Within HSE06+D3(BJ), SnHfV2S8 (P2/m, No. 10) (constrained to the SnHfNb2S8 lattice) (remark: doubtful: the cell isn't fully relaxed) is found to have a DOS near EF (about ±0.4 eV) of 0.125 states/eV per atom, a spin polarization around the Fermi energy of 43.06 % and a maximum atom-resolved spin moment of 1.175 μ_B.
Sr2Si3Al5 (P-4m2, No. 115) (constrained to the Sr2Ga3Al5 lattice) was studied in r2SCAN+rVV10 (remark: doubtful), where its DOS near EF (about ±0.2 eV) equals 0.370 states/eV per atom.